DFT results

- α-quartz SiO2 (P3221, #154), substitutional P impurity at the Si site neighboring a substitutional B impurity at the Si site, charge 0, C1 symmetry, local vibrational mode: the 2nd highest of 6: HSE06 at r2SCAN's lattice (remark: its lab check passed, but had no case like this) harmonic wavenumber 1342 cm-1
- hydroxylated monoclinic HfO2(-111) slab carrying 2.3 bridging and 2.3 terminal OH groups per square nanometer, band of the Mo-C stretch of C bonded to Mo and O (one mode per cell) at the reacting site after the step Mo(CO)6 → Mo(CO)5* + CO, A_cell = 1.3 nm²: GGA-PBEsol (remark: such values missed their lab check in r2SCAN+rVV10; the product may have lower forms) harmonic wavenumber 490 cm-1
- Si, substitutional Se neighboring substitutional N, charge +1, C3v symmetry, local vibrational mode: the only one, 2-fold degenerate: HSE06 at r2SCAN's lattice harmonic wavenumber (64-site cell) 698 cm-1
- hydroxylated α-Al2O3(0001) (15.3 bridging OH/nm²), band of the bend of OH bonded to two Al (the highest in wavenumber of 3 such; one mode per cell) at the reacting site after the step O-H* + SiMe3Cl → O-SiMe3* + HCl, A_cell = 1.4 nm²: r2SCAN+rVV10 (remark: such values missed their lab check in r2SCAN+rVV10; the product may have lower forms) harmonic wavenumber 1039 cm-1, harmonic wavenumber with D in place of H 774 cm-1